crystal	space group	system	method	remark	result
Pb4C3Ge	Amm2	-	PET-OMat-S (machine-learned potential)	-	volume 22.6 Å^3/atom
hcp strontium	No. 194	-	PBEsol	-	(ρλ)_c 20.44 10⁻¹⁶ Ω m²
potassium tellurite (K2TeO3)	No. 147	-	LAK	-	computed band gap 3.90 eV
CuGaI3Br	No. 8	-	optB88-vdW	-	computed band gap 0.00 eV
HfZr2N3	No. 139	-	r²SCAN	-	D(E) averaged from about 0.2 eV below to about 0.2 eV above E_F 0.305 states/eV per atom
Sc6GaN7	R-3m	-	PET-OMAD-S (machine-learned potential)	-	modulus of rigidity (Hill average) 129.3 GPa; Hill-averaged Young's modulus 316.6 GPa; elastic stiffness coefficient c11 391.4 GPa; elastic stiffness coefficient c12 100.3 GPa; elastic stiffness coefficient c13 84.28 GPa; elastic stiffness coefficient c33 403.3 GPa
TaNbSb2O10	No. 6	+2.4% biaxial strain in the (001) plane, other dimensions held	PET-MAD-S 1.6 (machine-learned potential)	-	strain energy per atom 23.11 meV atom⁻¹; half-trace of the in-plane stress tensor (compression negative) 10.75 GPa
Ti4B3C	No. 6	-	PBE	-	heat of formation -0.79 eV per atom
Ge2SbScO5	No. 156	-	rev-vdW-DF2	-	a-axis length 3.260 Å; unit-cell edge length c 14.44 Å; density 4.900 g/cm3; mean distance to the closest neighbouring atom 2.040 Å
ZrSn4S8Se2	P3m1	+1.5% biaxial strain in the (0001) plane	LDA	-	CBM effective mass 0.54 m0
In2GaN3	No. 164	+2.25% biaxial strain in the (10-10) plane	LDA	without LO-TO splitting	highest Γ-point phonon frequency 557 cm^-1
In4Al2P5Sb	No. 8	-	PBEsol	-	volume 25.0 Å^3/atom